DFT results

AgF2 (I4/mcm) was studied in r²SCAN, where its E_f equals -1.31 eV atom⁻¹. As measured, AgF2 (Pbca) has a formation enthalpy of -360 kJ/mol (298 K).

chalcopyrite CdSiAs2 was studied in HSE, where its E_f equals -0.19 eV atom⁻¹. As measured, it has a formation enthalpy of -74.5 kJ/mol.

ZnGaBr3 (P21/c) was studied in r²SCAN, where its E_f equals -0.83 eV atom⁻¹.

Li2CdGeO4 (P21) was studied in HSEsol, where its E_f equals -1.84 eV atom⁻¹.

LiFeVO4 (Imma) was studied in r2SCAN+U, where its E_f equals -2.16 eV atom⁻¹.

KLiBa2Th4CO3F12 (Cmmm) was studied in r2SCAN+rVV10, where its E_f equals -3.87 eV atom⁻¹.

CdZn3O4 (P63mc) was studied in r²SCAN, where its E_f equals -1.51 eV atom⁻¹.

Within r²SCAN, RbAgIn2O4 (P-3m1) is found to have an E_f of -1.49 eV atom⁻¹.

Within r2SCAN+U+rVV10, CuTcO4 (R-3) is found to have an E_f of -1.28 eV atom⁻¹.

Within r²SCAN, V7Mn6Fe2 (P2/m) is found to have an E_f of 0.03 eV atom⁻¹.

LiCuBeAl2S5 (P21) was studied in r²SCAN, where its E_f equals -1.20 eV atom⁻¹.

Within GGA-PBEsol, LiTl8YCu6F24 (Pm-3) is found to have an E_f of -1.92 eV atom⁻¹.

HgBe7Te8 (P-42m) was studied in r²SCAN, where its E_f equals -0.40 eV atom⁻¹.

Cd6Te5S (P-421m) was studied in r2SCAN+rVV10, where its E_f equals -0.55 eV atom⁻¹.

Within r2SCAN+U, CuCo7As16O48 (C2/m) is found to have an E_f of -1.42 eV atom⁻¹.

Within r²SCAN, KPtGa6 (P4/nbm) is found to have an E_f of -0.22 eV atom⁻¹.

Within r²SCAN, Ti2Pb2N (P-3m1) is found to have an E_f of -0.77 eV atom⁻¹.

Within r²SCAN, PbCdRu2O7 (Imma) is found to have an E_f of -1.23 eV atom⁻¹.

Mg17Cd5Be2Te23 (Amm2) was studied in r2SCAN+rVV10, where its E_f equals -0.82 eV atom⁻¹.

TlGa25SbAs25 (R3) was studied in r2SCANh, where its E_f equals -0.44 eV atom⁻¹.

GeAs2Te4 (P42/m) was studied in r2SCAN+rVV10, where its E_f equals 0.02 eV atom⁻¹.

Rb2LiVO4 (Cmc21) was studied in r²SCAN, where its E_f equals -2.44 eV atom⁻¹.

Zr8O3N (C2/m) was studied in r²SCAN, where its E_f equals -1.78 eV atom⁻¹.

ScRhSe (F-43m) was studied in r²SCAN, where its E_f equals -1.17 eV atom⁻¹.